{"compound": "ordered GeSe0.75S0.25", "space_group": "P-1", "system": "Bi substituting for Se, chemically ordered alloy, 2i site, 3 Ge neighbors, mean bond length 2.57 Å", "method": "HSE06", "remark": "spin-orbit coupling matters here, and is left out; may be too deep; a charge may not be stable; not checked against measurements", "transition level above valence band (0/-1) [eV]": 0.48, "transition level below conduction band (0/-1) [eV]": 0.99}